Q: What does PET-OMat-S (machine-learned potential) give for HfTi2Si2 (space group I4/mmm) (biaxially strained by +1.2% in the (110) plane)?
A: The energy relative to the unstrained cell is 4.128 meV/atom and the mean in-plane stress, positive in tension is 3.161 GPa.

Q: What does PET-OMAD-S+D3(BJ) (machine-learned potential) give for SnSi4C5 (space group R3m) (biaxially strained by +1.2% in the (11-20) plane)?
A: The energy relative to the unstrained cell is 4.793 meV/atom and the mean in-plane stress, positive in tension is 5.600 GPa.

Q: What does SevenNet-0 (machine-learned potential) give for rock salt lead(II) telluride (biaxially strained by +1% in the (001) plane)?
A: The energy relative to the unstrained cell is 2.235 meV/atom and the mean in-plane stress, positive in tension is 0.989 GPa.

Q: What does PET-OMat-S (machine-learned potential) give for NiZnSe2 (space group R-3m) (biaxially strained by -1.6% in the (0001) plane)?
A: The energy relative to the unstrained cell is 3.265 meV/atom and the mean in-plane stress, positive in tension is -1.931 GPa.

Q: What does EAM (force field) give for Co3Ni4Cu (space group P4mm) (-1% uniaxial strain along [100])?
A: The energy relative to the unstrained cell is 0.753 meV/atom and the uniaxial stress, positive in tension is -2.200 GPa.

Q: What does CHGNet 0.3.0 (machine-learned potential) give for β-tridymite silicon dioxide (biaxially strained by +2% in the (0001) plane)?
A: The energy relative to the unstrained cell is 10.51 meV/atom and the mean in-plane stress, positive in tension is 4.904 GPa.

Task: estimate the LDA result for wurtzite indium(III) arsenide (space group P6_3mc) (biaxially strained by +2.4% in the (11-20) plane).
Answer: energy relative to the unstrained cell 10.47 meV/atom and mean in-plane stress, positive in tension 2.571 GPa

Task: estimate the SevenNet-l3i5 (machine-learned potential) result for Hf3ZrN2 (space group Amm2) (biaxially strained by +0.75% in the (100) plane).
Answer: energy relative to the unstrained cell 1.500 meV/atom and mean in-plane stress, positive in tension 2.024 GPa

Task: estimate the rev-vdW-DF2 result for Ge4SSe3 (space group Pm) (under uniaxial strain of +0.5% in the [010] direction).
Answer: energy relative to the unstrained cell 0.080 meV/atom and uniaxial stress, positive in tension 0.270 GPa

Task: estimate the PBEsol result for KLaHfSnO6 (space group P4mm) (biaxially strained by +2.4% in the (001) plane).
Answer: energy relative to the unstrained cell 14.63 meV/atom and mean in-plane stress, positive in tension 7.253 GPa

Task: estimate the r²SCAN result for TaPO5 (space group C2/c) (biaxially strained by -3.6% in the (100) plane).
Answer: energy relative to the unstrained cell 25.46 meV/atom and mean in-plane stress, positive in tension -8.967 GPa

Task: estimate the PET-OMat-S (machine-learned potential) result for PtCoSi2 (space group Pmc2_1) (under uniaxial strain of -1.2% in the [100] direction).
Answer: energy relative to the unstrained cell 0.461 meV/atom and uniaxial stress, positive in tension -0.907 GPa

Task: estimate the MACE-MPA-0 (machine-learned potential) result for AuCu2Sn3 (space group Cm) (+0.75% biaxial strain in the (001) plane).
Answer: energy relative to the unstrained cell 0.614 meV/atom and mean in-plane stress, positive in tension 0.618 GPa

Q: What does PET-OMat-S (machine-learned potential) give for K2HgO2 (space group I4/mmm) (under uniaxial strain of +1% in the [110] direction)?
A: The energy relative to the unstrained cell is 0.240 meV/atom and the uniaxial stress, positive in tension is 0.334 GPa.

Q: What does PET-OMat-S (machine-learned potential) give for HfZr3O8 (space group P-42m) (-1% biaxial strain in the (001) plane)?
A: The energy relative to the unstrained cell is 3.943 meV/atom and the mean in-plane stress, positive in tension is -5.571 GPa.

Task: estimate the PBEsol result for Ti4AlN3 (space group P63/mmc) (-1% biaxial strain in the (0001) plane).
Answer: energy relative to the unstrained cell 3.110 meV/atom and mean in-plane stress, positive in tension -4.727 GPa